Calculated properties

LAK on r²SCAN geometries run on a-InGaZnO4 obtained at a quenching rate of 270 K ps⁻¹, Zn atom (bonded to 4 O; 3.95 Å from the defect) at an O vacancy holding one H (charge -1; as H on metal; the missing O was bonded to 2 In and 2 Ga; nearest metals Ga at 2.1 Å, In at 2.4 Å, Ga at 2.4 Å, In at 2.8 Å and In at 3.2 Å) (remark: such values missed their lab check; a learned potential made the glass; it may ionize in a larger cell; metals trap two of the electrons, and in HSE06 such forms are almost never as stable as charge +1; includes a lasting rearrangement of the glass) finished: QCC C_Q for Zn-67 = 7.1 MHz